hexagonal HfSi2 (P6/mmm); r2SCAN meta-GGA; electronic density of states near the Fermi level (within about 0.2 eV) 0.490 states/eV per atom; Fermi velocity averaged over the Fermi surface 8.064 10⁵ m/s; ΔE (vs. Cmcm phase) 431.6 meV per atom
Ba2Ru2N3F3 (Fmm2), +1.6% uniaxial strain along [100]; DFT-LDA; electronic density of states near the Fermi level (within about 0.2 eV) 0.201 states/eV per atom
tetragonal AgC2ZnZr (I-4m2), at p = 3 GPa; GGA-PBEsol; electronic density of states near the Fermi level (within about 0.2 eV) 0.427 states/eV per atom
TiSnTe4 (P2/m); LDA (VWN); electronic density of states near the Fermi level (within about 0.2 eV) 0.552 states/eV per atom
tetragonal CuNi (P4/nmm); GGA-PBE; electronic density of states near the Fermi level (within about 0.2 eV) 1.056 states/eV per atom; Fermi velocity averaged over the Fermi surface 2.692 10⁵ m/s; spin polarization near EF -54.82 %; highest spin moment of any atom 0.388 μB
δ-H2Zr (Fm-3m); GGA-PBEsol; electronic density of states near the Fermi level (within about 0.2 eV) 0.457 states/eV per atom; Fermi velocity averaged over the Fermi surface 2.613 10⁵ m/s
LiNbO3-type MnO3Sn, under biaxial strain of -3% in the (0001) plane; GGA-PBEsol (remark: doubtful); electronic density of states near the Fermi level (within about 0.2 eV) 0.112 states/eV per atom
YNb3C3 (P-6m2), +3% biaxial strain in the (0001) plane, other dimensions held; GGA-PBE; electronic density of states near the Fermi level (within about 0.2 eV) 1.059 states/eV per atom; strain energy 31.40 meV per atom; mean in-plane stress σ∥ (positive = tensile) 8.795 GPa
hexagonal NZr (P6_3/mmc), under uniaxial strain of +1% in the [0001] direction; r2SCAN meta-GGA; electronic density of states near the Fermi level (within about 0.2 eV) 0.333 states/eV per atom; Fermi velocity averaged over the Fermi surface 4.916 10⁵ m/s; strain energy 1.858 meV per atom; σ_uniaxial (tensile > 0) 4.795 GPa
rock-salt AsLa, under biaxial strain of -1.5% in the (110) plane, other dimensions fixed; GGA-PBE (remark: doubtful); electronic density of states near the Fermi level (within about 0.2 eV) 0.102 states/eV per atom
cubic BiO3Rb (Pm-3m), under uniaxial strain of -1.6% in the [110] direction; GGA-PBE; electronic density of states near the Fermi level (within about 0.2 eV) 0.539 states/eV per atom; strain energy 1.835 meV per atom; σ_uniaxial (tensile > 0) -2.245 GPa
orthorhombic GeSi5W3 (Fmm2); WC (remark: doubtful); electronic density of states near the Fermi level (within about 0.2 eV) 0.101 states/eV per atom
RuO2 (P42/mnm), +2.4% biaxial strain in the (001) plane; r2SCAN meta-GGA; electronic density of states near the Fermi level (within about 0.2 eV) 0.571 states/eV per atom; mean in-plane stress σ∥ (positive = tensile) 9.387 GPa
WAsBr, sheet, -0.5% biaxial strain in its plane; r2SCAN meta-GGA (remark: doubtful); electronic density of states near the Fermi level (within about 0.2 eV) 0.190 states/eV per atom
tetragonal FeMnNi3Pd3 (P4mm); rSCAN; electronic density of states near the Fermi level (within about 0.2 eV) 0.559 states/eV per atom; spin polarization near EF -45.35 %; highest spin moment of any atom 3.875 μB
orthorhombic PtSi (Pnma); WC; electronic density of states near the Fermi level (within about 0.2 eV) 0.231 states/eV per atom
cubic Ta (Fm-3m); optB88-vdW; electronic density of states near the Fermi level (within about 0.2 eV) 1.232 states/eV per atom; Fermi velocity averaged over the Fermi surface 5.609 10⁵ m/s; energy relative to bcc 255.7 meV per atom
tetragonal Ge2NaZn2 (I4/mmm), under uniaxial strain of +1% in the [001] direction; DFT-LDA; electronic density of states near the Fermi level (within about 0.2 eV) 0.182 states/eV per atom; strain energy 0.564 meV per atom; σ_uniaxial (tensile > 0) 1.297 GPa
Ba2FeNbO6 (P4/mmm), +3.6% uniaxial strain along [001]; AM05+U (remark: not the ground state); electronic density of states near the Fermi level (within about 0.2 eV) 0.048 states/eV per atom; spin polarization near EF 9.45 %; highest spin moment of any atom 4.249 μB
cubic NbO6Pb2Zr (Fm-3m), +1.5% [110]/[001] shear strain; GGA-PBE; electronic density of states near the Fermi level (within about 0.2 eV) 0.376 states/eV per atom; strain energy -0.123 meV per atom; tangential stress 0.174 GPa
monoclinic PbSe4W (P2/m); SCAN; electronic density of states near the Fermi level (within about 0.2 eV) 0.308 states/eV per atom
tetragonal Ba2FeO6Sn (P4/mmm), under uniaxial strain of -0.75% in the [001] direction; GGA-PBE (remark: doubtful); electronic density of states near the Fermi level (within about 0.2 eV) 0.092 states/eV per atom; spin polarization near EF 19.55 %
NbS2, freestanding sheet; GGA-PBE; electronic density of states near the Fermi level (within about 0.2 eV) 0.887 states/eV per atom
monoclinic Ge2MoNi3Si2 (Pm); TPSS; electronic density of states near the Fermi level (within about 0.2 eV) 0.515 states/eV per atom
body-centered cubic Mo, under biaxial strain of +2.4% in the (001) plane; GGA-PBE; electronic density of states near the Fermi level (within about 0.2 eV) 0.653 states/eV per atom; Fermi velocity averaged over the Fermi surface 7.470 10⁵ m/s; strain energy 27.88 meV per atom; mean in-plane stress σ∥ (positive = tensile) 11.41 GPa
hcp Fe (P6_3/mmc); DFT-LDA; electronic density of states near the Fermi level (within about 0.2 eV) 1.137 states/eV per atom; Fermi velocity averaged over the Fermi surface 3.948 10⁵ m/s
L10 FeNi (P4/mmm); r2SCAN meta-GGA; electronic density of states near the Fermi level (within about 0.2 eV) 0.552 states/eV per atom; Fermi velocity averaged over the Fermi surface 5.474 10⁵ m/s; spin polarization near EF -52.66 %; highest spin moment of any atom 2.843 μB; vs experiment: Fe0.5Ni0.5 (alloy, Fm-3m): ordered moment = 2.54 μB (single crystal, for Fe, 300 K, disordered, neutron scattering)
MoS2Se2Ta, freestanding sheet; GGA-PBEsol (remark: doubtful); electronic density of states near the Fermi level (within about 0.2 eV) 0.410 states/eV per atom
monoclinic AlCu2Ni (P2/m), under biaxial strain of +1.2% in the (010) plane; GGA-PBEsol; electronic density of states near the Fermi level (within about 0.2 eV) 0.450 states/eV per atom; Fermi velocity averaged over the Fermi surface 5.326 10⁵ m/s; strain energy 2.268 meV per atom; mean in-plane stress σ∥ (positive = tensile) 2.712 GPa
antiferrodistortive EuO3Ti; r2SCAN meta-GGA (remark: doubtful); electronic density of states near the Fermi level (within about 0.2 eV) 0.551 states/eV per atom; spin polarization near EF 73.97 %
Ni3Fe (R-3m), +1% biaxial strain in the (11-20) plane, other dimensions held; GGA-PBEsol; electronic density of states near the Fermi level (within about 0.2 eV) 1.218 states/eV per atom; Fermi velocity averaged over the Fermi surface 2.672 10⁵ m/s; spin polarization near EF -67.51 %; highest spin moment of any atom 2.471 μB; strain energy 3.087 meV per atom; mean in-plane stress σ∥ (positive = tensile) 4.898 GPa; vs experiment: unstrained Ni3Fe (phase not stated): ordered moment = 2.91 μB (for Fe)
hexagonal MoS4Ta (P-6m2), under biaxial strain of +2.4% in the (0001) plane; vdW-DF-cx; electronic density of states near the Fermi level (within about 0.2 eV) 0.406 states/eV per atom